Computed values

A substitutional Si impurity at the Ge site (site 2 of 3) in LaYRh₂Ge₄ [C2/m, No. 12] (1 in 16) was studied in r2SCAN+SOC, where its density of electronic states g(E) within roughly 0.4 eV on either side of the Fermi level equals 0.399 states/eV per atom.
Within MACE-MPA-0 (machine-learned potential), a neutral O vacancy defect in Ba₂TiRuO₆ [I4/mmm, No. 139] (30-atom cell, from the pure elements) is found to have a defect formation enthalpy ΔH_f of 3.77 eV.
Neutral antisite Pt on the Y sublattice in Y₂PtN₂ [I4/mmm, No. 139] (25-atom cell) was studied in r²SCAN, where its average outward movement of the atoms coordinating the defect site equals -0.066 Å and its maximum host-atom displacement equals 0.194 Å.
Neutral Ar at an interstitial site in Rh₂CoAl₄ [P4/mmm, No. 123] (28-atom cell, from the pure elements) was studied in r2SCAN+rVV10 (remark: doubtful: it includes the strain energy of another functional's geometry), where its defect formation enthalpy ΔH_f equals 5.33 eV.
Within PBEsol, Sr₄HfTi₃O₁₁ [Pm, No. 6] is found to have an atomic volume of 13.0 Å³/atom.
Within HSE06, a neutral Mg vacancy in MgTiPd [P4/nmm] (54-atom cell, from the pure elements) (remark: doubtful: it includes the strain energy of another functional's geometry) is found to have a defect formation enthalpy ΔH_f of 1.51 eV.
Within PBEsol, the (100) surface plane of zinc tantalate [Imm2, No. 44] (5.6 Å film) is found to have a surface energy σ of 0.82 J/m².
Within PBEsol, a neutral Mg vacancy (site 2 of 4) in Mg3Pd [P63cm] (24-atom cell) is found to have a density of electronic states g(E) within roughly 0.4 eV on either side of the Fermi level of 0.439 states/eV per atom.